First-principles data

Within PBEsol, FeCuK2H6 (space group P4/mmm, No. 123) is found to have an electronic DOS in a window of about ±0.2 eV centered on the Fermi energy of 0.468 states/eV per atom, a spin polarisation of the electronic states near the Fermi level of -79.01 % and a highest spin magnetic moment among all atomic sites of 2.073 Bohr magnetons. δ-titanium dihydride (space group Fm-3m, No. 225) was studied in PBE, where its electronic DOS in a window of about ±0.2 eV centered on the Fermi energy equals 0.585 states/eV per atom and its average Fermi velocity equals 1.878 10⁵ m/s. Within PBEsol, NiCo2Pd (space group P21/m, No. 11) is found to have an electronic DOS in a window of about ±0.2 eV centered on the Fermi energy of 0.968 states/eV per atom, a spin polarisation of the electronic states near the Fermi level of -67.40 % and a highest spin magnetic moment among all atomic sites of 1.738 Bohr magnetons. Within optB88-vdW, Zn4As2Se (space group P-6m2, No. 187) is found to have an electronic DOS in a window of about ±0.2 eV centered on the Fermi energy of 0.086 states/eV per atom. Ba2FeNbO6 (space group P4/mmm) (+3% biaxial strain in the (001) plane) was studied in PBE (remark: not the ground state), where its electronic DOS in a window of about ±0.2 eV centered on the Fermi energy equals 0.211 states/eV per atom, its spin polarisation of the electronic states near the Fermi level equals -39.41 %, its highest spin magnetic moment among all atomic sites equals 3.725 Bohr magnetons, its elastic strain energy equals 19.22 meV/atom and its mean biaxial stress (tension positive) equals 7.047 GPa. FeMnCr2 (space group P4/mmm, No. 123) was studied in PBE (remark: doubtful), where its electronic DOS in a window of about ±0.2 eV centered on the Fermi energy equals 1.212 states/eV per atom, its average Fermi velocity equals 2.193 10⁵ m/s, its spin polarisation of the electronic states near the Fermi level equals 47.72 % and its highest spin magnetic moment among all atomic sites equals 1.443 Bohr magnetons. Ga2PdLi (space group Fm-3m, No. 225) (under biaxial strain of +2.4% in the (001) plane) was studied in PBEsol, where its electronic DOS in a window of about ±0.2 eV centered on the Fermi energy equals 0.240 states/eV per atom, its average Fermi velocity equals 10.17 10⁵ m/s, its elastic strain energy equals 4.275 meV/atom and its mean biaxial stress (tension positive) equals 1.916 GPa. Within optB88-vdW, β-tungsten diphosphide (sheared by +3.6% between the [010] and [001] axes) is found to have an electronic DOS in a window of about ±0.2 eV centered on the Fermi energy of 0.181 states/eV per atom. Within optB88-vdW, Sn4Si3C (space group P3m1, No. 156) is found to have an electronic DOS in a window of about ±0.2 eV centered on the Fermi energy of 0.273 states/eV per atom. AuCu3-type YSn3 (space group Pm-3m) was studied in PBEsol+SOC, where its electronic DOS in a window of about ±0.2 eV centered on the Fermi energy equals 0.567 states/eV per atom. Within BLYP, AlB2-type titanium diboride (space group P6/mmm, No. 191) is found to have an electronic DOS in a window of about ±0.2 eV centered on the Fermi energy of 0.138 states/eV per atom. Within PBEsol, RuCo (space group P63/mmc, No. 194) is found to have an electronic DOS in a window of about ±0.2 eV centered on the Fermi energy of 1.360 states/eV per atom, a spin polarisation of the electronic states near the Fermi level of -14.58 % and a highest spin magnetic moment among all atomic sites of 1.124 Bohr magnetons.